First-principles data

## AgBGeO4 (space group I-4)
DFT-r2SCAN results
D_calc: 5.202 g/cm^3
mean distance to the closest neighbouring atom: 1.647 Å
unit-cell edge length a: 4.789 Å
length of lattice vector c: 7.107 Å
average of the 4 shortest interatomic distances from the B site: 1.479 Å

## VCrB4 (space group Pmmm)
DFT-r2SCAN results
D_calc: 5.194 g/cm^3
mean distance to the closest neighbouring atom: 1.904 Å
mean nearest-neighbour (NN) distance of vanadium for a coordination number of 12: 2.300 Å
mean nearest-neighbour (NN) distance of chromium for a coordination number of 12: 2.293 Å

## W2Ta2C3 (space group C2/m)
DFT-r2SCAN results
D_calc: 15.48 g/cm^3
mean distance to the closest neighbouring atom: 2.136 Å
unit-cell edge length a: 10.31 Å
b-axis length: 3.074 Å
length of lattice vector c: 5.264 Å
lattice angle β of the conventional cell: 100.1 degrees

## LuGaO3 (space group R-3c)
DFT-r2SCAN results
D_calc: 9.070 g/cm^3
mean distance to the closest neighbouring atom: 2.000 Å
unit-cell edge length a: 5.387 Å
length of lattice vector c: 12.79 Å
average of the 3 shortest interatomic distances from the Lu site: 2.157 Å
measured: LuGaO3 (phase not stated): density 8.8 g/cm³

## RuCuZnSn (space group F-43m)
DFT-r2SCAN results
D_calc: 9.748 g/cm^3
mean distance to the closest neighbouring atom: 2.682 Å
unit-cell edge length a: 6.194 Å
average of the 8 shortest interatomic distances from the Cu site: 2.682 Å

## MgNiPd2 (space group P4/mmm)
DFT-r2SCAN results
D_calc: 8.833 g/cm^3
mean distance to the closest neighbouring atom: 2.624 Å
unit-cell edge length a: 4.306 Å
length of lattice vector c: 3.000 Å
average of the 12 shortest interatomic distances from the Ni site: 2.757 Å

## CrCo2Zn (space group Fm-3m)
DFT-r2SCAN results
D_calc: 8.676 g/cm^3
mean distance to the closest neighbouring atom: 2.445 Å
unit-cell edge length a: 5.647 Å
average of the 8 shortest interatomic distances from the Cr site: 2.445 Å

## antiperovskite Cu3ZnN
DFT-r2SCAN results
D_calc: 7.598 g/cm^3
mean distance to the closest neighbouring atom: 2.108 Å
unit-cell edge length a: 3.893 Å
average of the 2 shortest interatomic distances from the Cu site: 1.947 Å